With r2SCAN, we obtain for a N vacancy defect paired with a Ge substitutional on Si in beta-N4Si3 (P6_3/m, hexagonal) (N site, CN = 3 (Si), d_avg = 1.74 Å, M = 0 μB (q = +1), 1 μB (q = 0), metastable at q = 0) (remark: such values missed their lab check) a spectral width of the emission at T = 0 K (e⁻ capture, initial q = +1) of 0.51 eV and a 0 K emission peak width (FWHM) for capture of a VBM hole by the 0 charge state of 0.51 eV.